Within DFT (r2SCAN), TiSi₂C₃ in I-4m2 (-1% (001) biaxial strain) is found to have a strain energy E_s of 2.590 meV atom⁻¹ and an average of the two in-plane principal stresses (tension taken as positive) of -3.739 GPa.